DFT results

- L21 AlFe<sub>2</sub>Cr(110) surface, thickness t = 7.9 Å: PBEsol (remark: doubtful) mean distance to the nearest neighbour 2.334 Å, distance between the film's outermost nuclei 6.469 Å, shortest distance between two atoms 2.297 Å
- CaHfO2F2 (R3m), (11-20) surface, 3.7 Å film: LDA mean distance to the nearest neighbour 2.035 Å, distance between the film's outermost nuclei 2.646 Å, shortest distance between two atoms 1.927 Å
- orthorhombic Ti<sub>5</sub>CN<sub>4</sub>(010) surface (Immm), thickness t = 4.3 Å: PBE mean distance to the nearest neighbour 2.061 Å, distance between the film's outermost nuclei 2.327 Å, shortest distance between two atoms 2.039 Å
- CuPt-ordered In<sub>0.5</sub>Ga<sub>0.5</sub>As(11-20) surface, thickness t = 6.2 Å: PBEsol mean distance to the nearest neighbour 2.493 Å, distance between the film's outermost nuclei 4.817 Å, shortest distance between two atoms 2.430 Å
- MoSi2-type Au<sub>2</sub>Al(001) surface, thickness t = 17.5 Å: PBEsol mean distance to the nearest neighbour 2.725 Å, shortest distance between two atoms 2.684 Å
- MoPt2-type Ni<sub>2</sub>V(001) surface, thickness t = 15.0 Å: PBEsol mean distance to the nearest neighbour 2.473 Å, distance between the film's outermost nuclei 13.65 Å, shortest distance between two atoms 2.468 Å
- rock-salt SnSe (Fm-3m), (001) surface, 11.9 Å film: PBEsol mean distance to the nearest neighbour 2.753 Å, distance between the film's outermost nuclei 8.810 Å, shortest distance between two atoms 2.745 Å
- monoclinic zirconium titanium nitride (ZrTi<sub>2</sub>N<sub>3</sub>) (C2/m), (100) surface, thickness t = 6.5 Å: r²SCAN mean distance to the nearest neighbour 2.097 Å, distance between the film's outermost nuclei 4.452 Å, shortest distance between two atoms 1.979 Å
- gallium oxide (Ga<sub>2</sub>O<sub>3</sub>), thin film exposing the (100) face, roughly 12 Å in thickness, outermost Ga sites occupied by Al: LDA mean distance to the nearest neighbour 1.841 Å, height between the outermost atoms 9.779 Å, distance from a replaced site to the nearest atom of the rest of the film 1.797 Å
- ZnSe, (110) film, about 8 Å thick, with O for the outermost Se: PBEsol mean distance to the nearest neighbour 2.090 Å, height between the outermost atoms 4.675 Å, distance from a replaced site to the nearest atom of the rest of the film 1.924 Å
- rhombohedral ordered SnS<sub>0.5</sub>Se<sub>0.5</sub>(11-20) surface (R-3m), thickness t = 6.2 Å: PBEsol mean distance to the nearest neighbour 2.791 Å, distance between the film's outermost nuclei 3.952 Å, shortest distance between two atoms 2.714 Å
- monoclinic intermetallic PtCu<sub>2</sub>Al<sub>2</sub>(001) surface (C2/m), thickness t = 4.5 Å: PBE mean distance to the nearest neighbour 2.507 Å, distance between the film's outermost nuclei 3.012 Å, shortest distance between two atoms 2.479 Å
- Cd2ZnS3 (P3m1), (11-20) surface, 8.1 Å film: PBE mean distance to the nearest neighbour 2.405 Å, distance between the film's outermost nuclei 6.680 Å, shortest distance between two atoms 2.282 Å
- thortveitite-type In<sub>2</sub>Si<sub>2</sub>O<sub>7</sub>(110) surface, thickness t = 10.4 Å: PBEsol mean distance to the nearest neighbour 1.724 Å, distance between the film's outermost nuclei 9.512 Å, shortest distance between two atoms 1.623 Å
- PbO (Pmn21), sheet, 2 layers: rev-vdW-DF2 mean distance to the nearest neighbour 2.246 Å, height between the outermost atoms 8.894 Å, mean spacing of the layers 6.108 Å
- rhombohedral Si<sub>2</sub>CGe(11-20) surface (R3m), thickness t = 3.4 Å: PBE mean distance to the nearest neighbour 1.944 Å, distance between the film's outermost nuclei 2.956 Å, shortest distance between two atoms 1.781 Å
- orthorhombic NiGe(100) surface, thickness t = 10.8 Å: PBE mean distance to the nearest neighbour 2.371 Å, distance between the film's outermost nuclei 10.07 Å, shortest distance between two atoms 2.331 Å
- alpha-cadmium sulfate, (100)-oriented surface, 6.6 Å thin film: PBE mean distance to the nearest neighbour 1.618 Å, distance between the film's outermost nuclei 5.619 Å, shortest distance between two atoms 1.486 Å
- GeHfO<sub>3</sub>, two-dimensional structure: r²SCAN mean distance to the nearest neighbour 2.005 Å, height between the outermost atoms 4.099 Å, lattice constant a 5.274 Å, mean distance from Ge to its 3 nearest neighbours 1.988 Å
- trigonal CdMgAsCl(11-20) surface (P3m1), thickness t = 8.8 Å: r²SCAN mean distance to the nearest neighbour 2.517 Å, distance between the film's outermost nuclei 7.543 Å, shortest distance between two atoms 2.462 Å
- orthorhombic GeSe, two-dimensional structure, 4-layer: rev-vdW-DF2 mean distance to the nearest neighbour 2.576 Å, height between the outermost atoms 19.13 Å, mean spacing of the layers 5.492 Å
- antifluorite PbMg<sub>2</sub>(111) surface, thickness t = 8.0 Å: PBE mean distance to the nearest neighbour 2.922 Å, distance between the film's outermost nuclei 5.235 Å, shortest distance between two atoms 2.859 Å
- monoclinic intermetallic NiCu<sub>6</sub>(100) surface (C2/m), thickness t = 8.3 Å: r²SCAN mean distance to the nearest neighbour 2.457 Å, distance between the film's outermost nuclei 7.450 Å, shortest distance between two atoms 2.421 Å
- hexagonal WSiC<sub>2</sub>(11-20) surface (P6<sub>3</sub>mc), thickness t = 7.8 Å: PBE mean distance to the nearest neighbour 1.902 Å, distance between the film's outermost nuclei 6.427 Å, shortest distance between two atoms 1.810 Å